DFT results

Formula	Space group	Case	Functional	Remark	Result
GdScO2	R-3m	at 8 GPa	DFT (PBEsol)	-	relative volume change -5.948 %
AgNi₄Sc	F4̄3m, no. 216	at the lattice parameters of NdNi₄Ag	DFT (PBEsol)	without LO-TO splitting	highest phonon wavenumber at q = 0 (without LO–TO splitting) 304 cm-1
Zn₄MgSe₅	I4̄, no. 82	-	DFT (PBEsol)	without LO-TO splitting	highest phonon wavenumber at q = 0 (without LO–TO splitting) 285 cm-1
L12 Ni₃Mn	-	[110] axis strained uniaxially by +2%	PET-OMat-S (machine-learned potential)	-	ΔE vs. the undeformed cell 3.078 meV/atom; σ (uniaxial, tension positive) 4.242 GPa
AgNiTi	I4mm, no. 107	-	PBEsol+DMFT	-	calculated band gap 0.00 eV
AsTaO4	I41/a	-	HSE06 hybrid DFT	-	calculated band gap 3.15 eV
CaMg5P4	P-3m1	-	r2SCAN meta-GGA	-	effective mass of electrons 0.46 m₀
Sb₂AlNAs₂	P3m1, no. 156	-	SG4	-	density of states within about 0.2 eV of the Fermi energy 0.291 states/eV per atom
CaAg4Sb2	R-3m	-	PET-OMAD-S (machine-learned potential)	-	wavenumber of the lowest-lying optical phonon at the Brillouin zone centre (negative if imaginary) 50.34 cm-1
GaAl₂CuLa	I4mm, no. 107	(001)-plane biaxial strain: +3%	HSE06 hybrid DFT	-	atomic volume 20.1 Å3/atom
Bi₂Sr₂RbCs	P4mm, no. 99	-	PET-MAD-S 1.6 (machine-learned potential)	-	wavenumber of the lowest-lying optical phonon at the Brillouin zone centre (negative if imaginary) 35.24 cm-1
MoW₂Al₃	P2/m, no. 10	-	EAM (force field)	-	wavenumber of the lowest-lying optical phonon at the Brillouin zone centre (negative if imaginary) 65.56 cm-1
Ca2HfVN4	P2/m	on the lattice of Ca2HfTaN4	DFT-LDA	doubtful: the cells may be in different spin or electronic states, so their differences needn't come from the stated change	density of states within about 0.2 eV of the Fermi energy 0.449 states/eV per atom
Ba3TiS4O	R3m	-	DFT (PBEsol)	-	wavenumber of the lowest-lying optical phonon at the Brillouin zone centre (negative if imaginary) 25.98 cm-1; average electronic part of the relative permittivity 5.090; orientationally averaged refractive index in the long-wavelength limit 2.256; Δn (ne − no) -0.192
β-AlNi	-	-	EAM (force field)	without LO-TO splitting	highest phonon wavenumber at q = 0 (without LO–TO splitting) 323 cm-1
HfPtNiZn	F-43m	-	PET-OMat-S (machine-learned potential)	-	elastic stiffness coefficient c11 165.4 GPa; elastic stiffness coefficient c12 165.9 GPa; elastic stiffness coefficient c44 40.36 GPa
PbTl₂HgCl₄	C2/m, no. 12	(100)-plane biaxial strain: -1%	r2SCAN meta-GGA	without LO-TO splitting	highest phonon wavenumber at q = 0 (without LO–TO splitting) 197 cm-1
In₄NP₂Bi	Pmm2, no. 25	-	DFT (PBEsol)	-	atomic volume 25.1 Å3/atom
Ga₂AgMo	P4/mmm, no. 123	-	SCAN	-	density of states within about 0.2 eV of the Fermi energy 0.468 states/eV per atom
TiLu₂O₅	Cmcm, no. 63	-	DFT (PBEsol)	-	calculated smallest direct gap 3.067 eV
ZrGeO₄	Cmmm, no. 65	biaxially strained by +1.5% in the (001) plane, cell otherwise fixed	HSE06 hybrid DFT	-	calculated band gap 3.02 eV
Mn₆N	P3̄1m, no. 162	-	r²SCAN+rVV10	doubtful: it includes the strain energy of another functional's geometry	formation enthalpy 0.25 eV/atom
PdNiCo₄Y₆	I4/mmm, no. 139	-	mBEEF	doubtful: it includes the strain energy of another functional's geometry	formation enthalpy -0.42 eV/atom
RhZrLiGe	F4̄3m, no. 216	-	DFT (PBEsol)	doubtful: two programs disagree under PBEsol	hole conductivity effective mass (directional harmonic mean) 0.918 m₀